Calculated properties

compound	space group	theory	bulk modulus [GPa]
triclinic sodium erbium lutetium bromide Na24Er7LuBr48	P-1	r2SCAN+rVV10	22